Computed values

Crystal, Case, Theory, Remark, Result
amorphous In-Ga-Zn-O (In:Ga:Zn = 5:1:6), "O atom (of a hydroxyl; neighbours Zn at 2.03 Å (which has 4 O), In at 2.16 Å (5 O); H at 1.018 Å; 1.02 Å from the defect) at interstitial H (charge -1; as a hydroxyl; nearest metals Zn at 2.3 Å, In at 2.6 Å, In at 2.8 Å, Zn at 2.9 Å and In at 2.9 Å)", LAK on r²SCAN geometries, "such values missed their lab check; a learned potential made the glass; it may ionize in a larger cell; metals trap two of the electrons, and in HSE06 such forms are almost never as stable as charge +1", oxygen-17 quadrupolar coupling C_Q -3.11 MHz; quadrupolar asymmetry 0.38
amorphous form of InGaZnO4, "O atom (bonded to 2 In and 1 Ga at 1.88 to 2.17 Å), defect-free, quenched sample 7", LAK on r²SCAN geometries, such values missed their lab check; a learned potential made the glass, oxygen-17 quadrupolar coupling C_Q 5.99 MHz
amorphous In-Ga oxide (In:Ga = 1:2), "O atom (bonded to 2 In and 1 Ga; 2.41 Å from the defect) at interstitial H (charge -1; as a hydroxyl; nearest metals Ga at 2.4 Å, In at 2.5 Å, In at 2.8 Å, Ga at 2.9 Å and Ga at 3.0 Å)", r2SCAN meta-GGA, "such values missed their lab check; a learned potential made the glass; it may ionize in a larger cell; metals trap two of the electrons, and in HSE06 such forms are almost never as stable as charge +1", oxygen-17 quadrupolar coupling C_Q 5.26 MHz; quadrupolar asymmetry 0.31
amorphous In-Ga-Zn-O (In:Ga:Zn = 1:2:1), "O atom (bonded to 2 In and 2 Ga at 1.92 to 2.42 Å), defect-free, quenched sample 4", HSE06 on r²SCAN geometries, such values missed their lab check; a learned potential made the glass, oxygen-17 quadrupolar coupling C_Q -2.78 MHz